Crystal & Space group & Functional & Atomic volume [Å^3/atom] \\
\hline
TiNbC & P3m1 & PET-OMat-S (machine-learned potential) & 13.8 \\